Simulation summary

Q: What does r2SCAN meta-GGA give for CuCrVS4 in Imma?
A: The magnetic moment at the Cu site is -0.17 μ_B, the magnetic moment at the Cr site is 2.74 μ_B and the magnetic moment at the V site is 1.45 μ_B.

Q: What does r2SCAN meta-GGA give for WFe2Ni6 in C2/m?
A: The magnetic moment at the W site is -0.42 μ_B and the magnetic moment at the Fe site is 2.77 μ_B.

Task: estimate the r2SCAN meta-GGA result for RuZn7 in Fm-3m.
Answer: magnetic moment at the Ru site 0.30 μ_B

Task: estimate the r²SCAN+rVV10 result for YPuCl6 in C2.
Answer: magnetic moment at the Pu site 4.71 μ_B

Task: estimate the r2SCAN meta-GGA result for V2Rh3Pd3 in Pmmm.
Answer: magnetic moment at the V site 1.14 μ_B

Q: What does r2SCAN meta-GGA give for ScCo4Ag in F-43m?
A: The magnetic moment at the Sc site is -0.42 μ_B, the magnetic moment at the Co site is 1.84 μ_B and the magnetic moment at the Ag site is -0.05 μ_B.

Q: What does r2SCAN meta-GGA give for Y2TiAlN in P4/mmm?
A: The magnetic moment at the Y site is 0.07 μ_B, the magnetic moment at the Ti site is 0.80 μ_B, the magnetic moment at the Al site is -0.08 μ_B and the magnetic moment at the N site is -0.08 μ_B.

Q: What does r2SCAN meta-GGA give for Ti2AuGa in P4/mmm?
A: The magnetic moment at the Ti site is 0.78 μ_B and the magnetic moment at the Au site is 0.05 μ_B.

Task: estimate the r²SCAN+U result for LaNpO2Cl2 in P4mm.
Answer: magnetic moment at the Np site 3.41 μ_B

Task: estimate the r2SCAN meta-GGA result for PuMg2As2 in P-3m1.
Answer: magnetic moment at the Pu site 5.28 μ_B and magnetic moment at the As site -0.04 μ_B

Q: What does r2SCAN meta-GGA give for Sc12TiAl3 in P4/mmm?
A: The magnetic moment at the Ti site is -1.18 μ_B.

Task: estimate the r2SCAN meta-GGA result for Rb2Ca2NpO6 in C2/m.
Answer: magnetic moment at the Np site 1.03 μ_B